Calculated properties

HSE06 run on Mg3CdTe4 [P-43m], interstitial P, an ordered alloy (remark: a lower state may be missing; the guest may have taken a host atom's site; a charge may not be stable; this method missed its lab check) finished: q_max (stable charge states) = 3 e